Simulation summary

Task: estimate the RPBE//rev-vdW-DF2 result for the reaction Ni(dmap)2* → Ni(dmap)* + dmap* on Ni/Si-terminated NiSi(111) (dmap: 1-dimethylamino-2-propoxide) (remark: this method puts whole depositions too far uphill).
Answer: reaction energy relative to isolated adsorbed species, without coadsorbate interactions -3.35 eV

Q: What does rev-vdW-DF2 give for the decomposition of chemisorbed or physisorbed Al(CH₃)ClI to surface-bound Al(CH₃)I and Cl on Al/Sc-terminated Al₃Sc(111) (remark: this method puts whole depositions too far uphill)?
A: The reaction energy relative to isolated adsorbed species, without coadsorbate interactions is 0.01 eV.

Task: estimate the rev-vdW-DF2 result for the reaction (Cp)* → cyclo[CCHCHCHCH]* + H* on Rh(111) precovered with 9.9 O per nm² (1.01 nm² cell) (remark: not checked against measurements; the layer rearranges into a higher form than its reference, and a lower one may exist; the search may have missed a lower arrangement of the layer).
Answer: reaction energy relative to isolated adsorbed species, without coadsorbate interactions 1.20 eV

Task: estimate the RPBE//rev-vdW-DF2 result for the reaction CH3CH(C)CH3* → CH3C(C)CH3* + H* on Al-terminated γ-TiAl(110) (remark: not checked against measurements).
Answer: reaction energy relative to isolated adsorbed species, without coadsorbate interactions 0.08 eV

Q: What does rev-vdW-DF2//r2SCAN+rVV10 give for the reaction MoO2Cl2 → MoOCl2* + O* at a full inhibitor layer of trichloro(propyl)silane (bound by Si(nPr)Cl3 → SiC3H7* + 3 Cl*; 2.0 per nm²) on bare (110) face of molybdenum (1.54 nm² cell) (remark: not checked against measurements; the inhibitors move aside, over an unknown barrier)?
A: The reaction energy from the separated reactants to the adsorbed products is -1.33 eV.

Task: estimate the RPBE//r2SCAN+rVV10 result for the reaction H2 → H* + H* (with one H going to the surface's N) on bare TiN(100) (1.16 nm² cell) (remark: not checked against measurements).
Answer: reaction energy from the separated reactants to the adsorbed products 0.95 eV

Task: estimate the r2SCAN+rVV10 result for the reaction Si-O + HCl → Si-Cl + H-O of one molecule with one Si-O bond in fluorine-doped silicate glass (SiOF) with 7 at% F (Si₃₆F₈O₆₈ supercell) (at one 1.62 Å bond picked as typical, with the attacked Si bonded to 4 O, and the leaving O to 2 Si at an angle of 142° to the bond) (remark: this method missed its lab check on reaction energies; the glass is a bond-switching model).
Answer: reaction energy ΔE referenced to the isolated molecule and the bare glass, negative if favorable 0.98 eV

Q: What does r2SCAN+rVV10//rev-vdW-DF2 give for SiHOC(CH₃)(CHC(CH₃)(O))* → acac* + SiH* on the Si-terminated CoSi₂(111) surface (acac: acetylacetonate) (remark: not checked against measurements)?
A: The reaction energy relative to isolated adsorbed species, without coadsorbate interactions is 0.33 eV.